## Sc2CuInO5 [P3m1]
MACE-MPA-0 (machine-learned potential) results
remark: doubtful: it relaxed to a cell whose proportions differ from the given one's by over 8%
E_f: -2.35 eV/atom

## intermetallic OsSnPb [Ima2]
PBEsol+SOC results
DOS within ~0.2 eV of EF: 0.792 states/eV per atom

## LiVPtCd [F-43m]
r²SCAN results
harmonic mean of the directional hole effective masses: 0.253 m₀
Hill shear modulus: 45.58 GPa
modulus of elasticity (Hill average): 123.3 GPa
second-order elastic constant C11: 173.1 GPa
second-order elastic constant C12: 122.4 GPa

## antiperovskite Ca3OSn [Pm-3m]
HSE results
a-axis length: 4.832 angstrom
density ρ: 3.752 g/cm3
mean NN distance: 2.616 angstrom
smallest first-neighbour distance of tin: 3.417 angstrom
d_max from Sn to its first coordination shell: 3.417 angstrom
measured: a = 4.834 Å (antiperovskite)